compound, case, theory, remark, result
Mn on the Al site at the coincidence interface between NiAl(110) and Si-terminated 3C-SiC(111), "one solute atom per 1.16 nm², matched at 10:14 surface cells, rotated by 10.9°, SiC strained by 1.4% and -0.6%", r²SCAN, "this method missed its lab check; an idealized interface, with no sites tried inside the SiC; may not be fully relaxed; includes a transfer of charge that parted faces wouldn't have", "change in Griffith work of interfacial separation per solute atom (Rice-Wang, negative if embrittling), solute on the SiC fracture surface 1.94 eV; change in ideal work of separation per unit area on solute segregation, solute remaining on the SiC surface 0.27 J/m^2"
Hf at the Σ13 (431) symmetric tilt grain boundary about [1̄11] in bcc Mo, one solute atom per 1.01 nm², GGA-PBEsol, only its sign in r2SCAN was checked against measurements, "change in Griffith work of interfacial separation per solute atom (Rice-Wang, negative if embrittling), solute at the energetically preferred site on either fracture surface 0.01 eV"